Computed values

GeS2 (Fdd2, orthorhombic); r²SCAN; r2SCAN Boltzmann-transport lattice thermal conductivity κl along the best-conducting direction at room temperature: 1.24 W/(m K)
U2RuC2 (I4/mmm, tetragonal); r²SCAN; ΔEf: -0.33 eV/atom
B1 MgS; r²SCAN+rVV10; ΔEf: -1.70 eV/atom [experiment: formation enthalpy = -351 kJ/mol (rock-salt, 298 K)]
SmCuSn (P63/mmc); r²SCAN (remark: 4f moments left out); net magnetization: 0.00 Bohr magnetons per atom
SmMn6Sn6(11-20) slab (P6/mmm, hexagonal); r²SCAN; surface energy per unit area: 0.92 J/m^2
Ti5NbC5 (Cm, monoclinic); r²SCAN; density: 5.24 g/cm³; energy above the lowest-energy combination of other phases: -18 meV/atom; cohesive energy (E_coh): 7.12 eV/atom; DOS at EF: 0.31 per eV per atom
SrZn2O3 (Pmn21, orthorhombic); r²SCAN (remark: without LO-TO splitting); highest optical phonon frequency at Γ: 617 1/cm
Ba6SnNb4O18 (R-3m, rhombohedral); r²SCAN; ΔEf: -3.09 eV/atom
Y2CH(10-14) slab (R-3m, rhombohedral); GGA-PBEsol; surface energy per unit area: 1.13 J/m^2
Ta2MnB2(211) slab (P4/mbm, tetragonal); r²SCAN+rVV10; workfunction: 4.32 eV
CsUNbO6 (P21/c, monoclinic); r²SCAN; modulus of rigidity: 17 GPa; elastic modulus (E): 44 GPa
Sc2GeO5 (C2/c); Boltzmann equation in r²SCAN; coherence fraction κC/(κP + κC) at room temperature from r2SCAN BTE calculations: 7.96 %; mean ratio of phonon line width to phonon frequency at room temperature (DFT-BTE, r2SCAN): 1.25 %
mullite-type Al5O6(BO3); r²SCAN; BTE-calculated LTC along the a axis at room temperature using r2SCAN: 11.32 W/(m K); κph(300 K) parallel to b from the Peierls–Boltzmann equation at the r²SCAN level: 6.95 W/(m K); phonon thermal conductivity along the c axis at room temperature from r2SCAN Boltzmann transport calculations: 9.53 W/(m K); phonon mean free path at 50% cumulative lattice thermal conductivity at room temperature (BTE, r2SCAN): 64.6 nm; isotopically pure average lattice thermal conductivity at room temperature (r2SCAN, BTE): 9.29 W/(m K); r2SCAN BTE 4ph share of heat-carrying phonon scattering at room temperature: 11.4 % [experiment: thermal conductivity = 4.96 W/(m K) (ceramic, 298 K, 99% dense)]
Ag2HgSiO4(010) slab (Fmm2, orthorhombic); r²SCAN; surface energy per unit area: 0.44 J/m^2
tetragonal SrMoO4; r²SCAN; r2SCAN Boltzmann-transport lattice thermal conductivity κl along the best-conducting direction at room temperature: 3.89 W/(m K); increase in κL from natural abundance to isotopically pure at room temperature in r2SCAN: 1.38 %
NaBi5Ta4O18(111) slab (Cm, monoclinic); r²SCAN; surface energy per unit area: 0.90 J/m^2
KNa2 (P63/mmc, hexagonal); r²SCAN; net magnetization: 0.00 Bohr magnetons per atom
Mg2CdZn2S5 (I-4m2, tetragonal), temperature: 300, mass of: Cd, mass: 200.6; Boltzmann equation in r²SCAN, with Cd's mass set to 200.6; directionally averaged κL at room temperature from the r2SCAN phonon BTE with one element's mass altered: 7.93 W/(m K); r2SCAN Boltzmann-transport lattice thermal conductivity κl along the best-conducting direction at room temperature after mass substitution on one element: 9.42 W/(m K); lowest directional κL at room temperature (r2SCAN, phonon BTE, mass of one element altered): 4.93 W/(m K); κL,max/κL,min at room temperature (r²SCAN, BTE, mass of one element modified): 1.91; direction-averaged κL at room temperature without isotope scattering (r2SCAN phonon BTE, modified atomic mass for one element): 8.26 W/(m K); r²SCAN BTE mode-averaged phonon linewidth normalized by frequency at room temperature with mass substitution on one element: 1.40 %
pyrite-type ZnSe2 (Pa-3, cubic); r²SCAN; ΔEf: -0.43 eV/atom
α-quartz-type GaAsO4 (P3121); r²SCAN; bulk elastic modulus: 36 GPa
cubic pyrochlore Cd2Nb2O7(111) slab; r²SCAN (remark: may be polar); surface energy per unit area: 1.75 J/m^2
Ho5Ni2Te2 (Cmcm, orthorhombic), non-spin-polarized; HSE (remark: 4f levels left out); calculated bandgap: 0.00 eV
Sc6CP2 (P21/c, monoclinic); GGA-PBEsol; modulus of rigidity: 57 GPa; elastic modulus (E): 141 GPa
Mg4Ag3 (I4/mmm, tetragonal); phonons alone in r²SCAN, at 300 K; r2SCAN electron mean free path at room temperature, including any spin-orbit correction: 25.0 nm; intrinsic (phonon-limited) resistivity ρe-ph at room temperature (r²SCAN plus SOC correction, if any): 4.43 uOhm cm
ZnIn2Se4(100) slab (I-4, tetragonal); r²SCAN+rVV10; E_vac − E_VBM: 6.08 eV
BaZn2Si2O7 (Cmcm); DD-r²SCANH with spin-orbit coupling; calculated bandgap: 7.22 eV
Sc4SbTe3 (I4/mmm); the Boltzmann equation for a metal (on r²SCAN's electron-phonon coupling, with PBEsol's spin-orbit correction); r2SCAN electron mean free path at room temperature, including any spin-orbit correction: 4.4 nm; phonon contribution to the electrical resistivity at room temperature: 39.99 uOhm cm; 300 K resistivity of 8-nm-wide square nanowires from r2SCAN, corrected for spin-orbit interaction where applicable: 42.0 uOhm cm; r2SCAN Drude scattering time τ of electrons at room temperature, including any SOC correction: 7.6 fs; ρ_max/ρ_min over directions (r2SCAN, SOC-corrected where applicable): 2.16; r2SCAN electron-phonon resistivity at room temperature in the lowest-resistivity direction, including any SOC correction: 32.84 uOhm cm
SrAuO2 (C2/m, monoclinic), gap: HSE06, wavelength: 589, thickness: 500; an independent-particle absorption spectrum (r²SCAN, shifted to HSE06's gap); calculated offset of the absorption edge above Eg: 0.26 eV; refractive index at 589 nm: 2.44; Δn(589 nm): 0.454
LaGa2Al2 (I4/mmm, tetragonal); r²SCAN; volume: 20.3 Å³/atom
CsAu2Sn2 (C2/m, monoclinic); phonons alone in r²SCAN, at 300 K; r2SCAN electron mean free path at room temperature: 10.4 nm
Ti3VC3N (R3m), spin-orbit: if heavy; r²SCAN; r2SCAN electron-phonon resistivity at room temperature in the lowest-resistivity direction, including any SOC correction: 33.36 uOhm cm; ρ_max/ρ_min over directions (r2SCAN, SOC-corrected where applicable): 1.07; Ziman resistivity ρe-ph at T = 77 K (r²SCAN plus SOC correction, if any): 2.06 uOhm cm; temperature coefficient of resistivity (TCR) due to electron-phonon scattering at room temperature: 0.473 % per K; r2SCAN Drude scattering time τ of electrons at room temperature, including any SOC correction: 8.6 fs; ωp (r2SCAN + SOC correction, if any): 4.08 eV
NiPdSn4 (P4/mmm, tetragonal); r²SCAN; net magnetization: 0.00 Bohr magnetons per atom